Computed values

a-HfO$_{2}$ with an OH site density of 6.7 sites/nm², reaction [C5HF6O2]* + HfCl4 → Cl* + [C5HF6O2]HfCl3* at a full inhibitor layer of hexafluoroacetylacetone (enol) (bound by Hhfac + OH* → C5HO2F6* + H2O; 2.5 per nm²), less one molecule per cell,, cell footprint 1.19 nm², gas pressure set to 10 Pa | transition-state theory on HSE06-D3(BJ)//r2SCAN+rVV10 (remark: not checked against measurements; a lower path may exist; from a constrained structure, not a true saddle; in the adsorbed product the ligand only bridges to the surface; one patch of a glass that a learned potential made; the product can fall back, so it assumes a further step that takes 1 s; the reference layer relaxed to a lower form; the top may be a constrained point on the way into the layer; the top of the way in, as none of the reaction's own was located; with estimated vibrations) | log10 of the site-normalized net reaction rate in s⁻¹ at 150 °C, with competing channels neglected -4.2 | log10 of the site-normalized net reaction rate in s⁻¹ at 250 °C, with competing channels neglected -3.5 | log10 of the site-normalized net reaction rate in s⁻¹ at 350 °C, with competing channels neglected -3.2
clean (110) facet of W, reaction [C8H17S]* + HfCp(NMe2)3 → NMe2* + [C8H17S]Hf(C5H5)(NMe2)2 (HfCp(NMe2)3 = (cyclopentadienyl)tris(dimethylamido)hafnium) at a full inhibitor layer of 1-octanethiol (bound by OctSH → C8H17S* + ½ H2; 6.1 per nm²), cell footprint 1.48 nm², gas pressure set to 10 Pa | transition-state theory on optB88-vdW//r2SCAN+rVV10 (remark: not checked against measurements; an inhibitor lifts off the surface, over an unknown barrier; from a constrained structure, not a true saddle; the final products' energy is unknown; with estimated vibrations) | log10 of the site-normalized net reaction rate in s⁻¹ at 150 °C, with competing channels neglected -128.5 | log10 of the site-normalized net reaction rate in s⁻¹ at 250 °C, with competing channels neglected -105.3 | log10 of the site-normalized net reaction rate in s⁻¹ at 350 °C, with competing channels neglected -89.5
clean (111) facet of Cu, reaction [C2H3O2]* + Ru(chd)(CO)3 → [C2H3O2]Ru(chd)(CO)2* + CO (Ru(chd)(CO)3 = tricarbonyl(1,3-cyclohexadiene)ruthenium) at a full inhibitor layer of acetic acid (bound by AcOH → C2H3O2* + ½ H2; 6.7 per nm²), less one molecule per cell,, cell footprint 1.48 nm², gas pressure set to 10 Pa | transition-state theory on rev-vdW-DF2//r2SCAN+rVV10 (remark: not checked against measurements; an unconfirmed saddle; with estimated vibrations) | log10 of the site-normalized net reaction rate in s⁻¹ at 150 °C, with competing channels neglected -20.0 | log10 of the site-normalized net reaction rate in s⁻¹ at 250 °C, with competing channels neglected -16.5 | log10 of the site-normalized net reaction rate in s⁻¹ at 350 °C, with competing channels neglected -14.1
clean (0001) facet of Ru, reaction [C8H17S]* + Ru(EtCp)2 → EtCp* + [C8H17S]Ru(EtCp) (Ru(EtCp)2 = bis(ethylcyclopentadienyl)ruthenium) at a full inhibitor layer of 1-octanethiol (bound by OctSH → C8H17S* + ½ H2; 5.7 per nm²), less one molecule per cell,, cell footprint 1.57 nm², gas pressure set to 10 Pa | transition-state theory on rev-vdW-DF2//r2SCAN+rVV10 (remark: not checked against measurements; a higher saddle may lie on the way; an inhibitor lifts off the surface, over an unknown barrier; from a constrained structure, not a true saddle; includes a rearrangement of the surface; the reference layer relaxed to a lower form; the top may be a constrained point on the way into the layer; with estimated vibrations) | log10 of the site-normalized net reaction rate in s⁻¹ at 150 °C, with competing channels neglected -34.0 | log10 of the site-normalized net reaction rate in s⁻¹ at 250 °C, with competing channels neglected -27.8 | log10 of the site-normalized net reaction rate in s⁻¹ at 350 °C, with competing channels neglected -23.6
bare TiN(100), reaction C6H5S* + H2 → PhSH + H* at a full inhibitor layer of benzenethiol (bound by PhSH → C6H5S* + ½ H2; 2.8 per nm²), 1.78 nm² cell, gas at 10 Pa | transition-state theory on optB88-vdW//r2SCAN+rVV10 (remark: r2SCAN+rVV10 missed its lab check on layers' densities and losses; other bonds change too; the loss may only thin the layer) | log10 of the site-normalized net reaction rate in s⁻¹ at 150 °C, with competing channels neglected -19.3 | log10 of the site-normalized net reaction rate in s⁻¹ at 250 °C, with competing channels neglected -14.1 | log10 of the site-normalized net reaction rate in s⁻¹ at 350 °C, with competing channels neglected -10.6 | log10 of the site-normalized net reaction rate in s⁻¹ at 450 °C, with competing channels neglected -8.0
a-Al$_{2}$O$_{3}$ with an OH site density of 7.2 sites/nm², reaction O-[C10H23Si]* + MoO2Cl2 → O-MoOCl2(O[C10H23Si])* at a full inhibitor layer of (dimethylamino)dimethyl(octyl)silane (bound by SiMe2(nOct)(NMe2) + H* → SiC10H23* + C2H7N; 2.7 per nm²), less one molecule per cell,, cell footprint 1.11 nm², gas pressure set to 10 Pa | transition-state theory on r2SCAN+rVV10 (remark: not checked against measurements; one patch of a glass that a learned potential made; the product can fall back, so it assumes a further step that takes 1 s; the slab has a lower form; with estimated vibrations) | log10 of the site-normalized net reaction rate in s⁻¹ at 250 °C, with competing channels neglected -6.8 | log10 of the site-normalized net reaction rate in s⁻¹ at 400 °C, with competing channels neglected -8.6 | log10 of the site-normalized net reaction rate in s⁻¹ at 550 °C, with competing channels neglected -9.8
amorphous MoO3 with 4.1 OH per nm² (a model of molybdenum's native oxide), carrying the product of O-H* + Ru(EtCp)2 → O-Ru(EtCp)* + EtCpH, reaction Ru(EtCp)* + H2 → RuH(EtCp)* + H* (with that H on an atom that held the fragment), cell footprint 1.46 nm², gas pressure set to 10 Pa | transition-state theory on optB88-vdW//r2SCAN+rVV10 (remark: not checked against measurements; from a constrained structure, not a true saddle; its electronic state is in doubt; one patch of a glass that a learned potential made; the product can fall back, so it assumes a further step that takes 1 s; the reference surface relaxed to a lower form; with estimated vibrations) | log10 of the site-normalized net reaction rate in s⁻¹ at 150 °C, with competing channels neglected -12.4 | log10 of the site-normalized net reaction rate in s⁻¹ at 250 °C, with competing channels neglected -12.0 | log10 of the site-normalized net reaction rate in s⁻¹ at 350 °C, with competing channels neglected -11.7 | log10 of the site-normalized net reaction rate in s⁻¹ at 450 °C, with competing channels neglected -11.5
disordered RuO2 layer on Ru(0001), with 3.8 OH per nm² (a model of ruthenium's native oxide), reaction [C4H9S]* + Ru(EtCp)2 → EtCp* + [C4H9S]Ru(EtCp) (Ru(EtCp)2 = bis(ethylcyclopentadienyl)ruthenium) at a full inhibitor layer of butanethiol (bound by BuSH + OH* → C4H9S* + H2O; 3.8 per nm²), 1.57 nm² cell, gas at 10 Pa | transition-state theory on optB88-vdW//r2SCAN+rVV10 (remark: not checked against measurements; its electronic state is in doubt; no saddle was found; one patch of a glass that a learned potential made; the products lie above the transition state; with estimated vibrations) | log10 of the site-normalized net reaction rate in s⁻¹ at 150 °C, with competing channels neglected -34.7 | log10 of the site-normalized net reaction rate in s⁻¹ at 250 °C, with competing channels neglected -27.3 | log10 of the site-normalized net reaction rate in s⁻¹ at 350 °C, with competing channels neglected -22.2
methylated amorphous SiO$_{2}$ with 2.8 × 10¹⁴ Si-CH$_{3}$/cm² and 1.4 × 10¹⁴ OH/cm² (SiOCH model), reaction Ru(tmm)(CO)3 → Ru(tmm)(CO)2* + CO (Ru(tmm)(CO)3 = tricarbonyl(trimethylenemethane)ruthenium) at a full inhibitor layer of 1,3-diisopropylimidazol-2-ylidene (bound by IiPr + H* → C9H17N2*; 0.7 per nm²), cell footprint 1.45 nm², gas pressure set to 10 Pa | transition-state theory on ωB97M-V//r2SCAN+rVV10 (remark: not checked against measurements; from a constrained structure, not a true saddle; one patch of a glass that a learned potential made; the slab may have a lower form; with estimated vibrations) | log10 of the site-normalized net reaction rate in s⁻¹ at 150 °C, with competing channels neglected -25.1 | log10 of the site-normalized net reaction rate in s⁻¹ at 250 °C, with competing channels neglected -20.4 | log10 of the site-normalized net reaction rate in s⁻¹ at 350 °C, with competing channels neglected -17.2
molybdenum (110) surface with an ordered (2×1) oxygen adlayer in three-fold hollows at half-monolayer coverage, reaction Ru(EtCp)2 → C14H17Ru* + H* (by C-H scission, on the surface's metal atoms; Ru(EtCp)2 = bis(ethylcyclopentadienyl)ruthenium) at a full inhibitor layer of butanethiol (bound by BuSH → C4H9S* + ½ H2; 5.0 per nm²), cell footprint 1.82 nm², gas pressure set to 10 Pa | transition-state theory on rev-vdW-DF2//r2SCAN+rVV10 (remark: not checked against measurements; a structure isn't fully relaxed; from a constrained structure, not a true saddle; the final products' energy is unknown; with estimated vibrations) | log10 of the site-normalized net reaction rate in s⁻¹ at 150 °C, with competing channels neglected -41.7 | log10 of the site-normalized net reaction rate in s⁻¹ at 250 °C, with competing channels neglected -33.9 | log10 of the site-normalized net reaction rate in s⁻¹ at 350 °C, with competing channels neglected -28.6